Computed values

Compound & Space group & Method & V/N [Å³ per atom] \\
\hline
Cd$_{7}$S$_{4}$Te$_{2}$Se & Imm2, No. 44 & PET-MAD-S 1.6 (machine-learned potential) & 28.4 \\